Calculated properties

[GGA-PBE] GeLi6Ni6SnZn2 in No. 42: theoretical band gap = 0.00 eV
[GGA-PBE] SrCaHf2O6 (strontium calcium hafnium oxide) in No. 123: theoretical band gap = 3.86 eV
[GGA-PBEsol] MgTi11Si8 (magnesium titanium silicide) in No. 83: theoretical band gap = 0.00 eV
[vdW-DF-C09] Sr4SbNbS8 in C2/m: theoretical band gap = 0.00 eV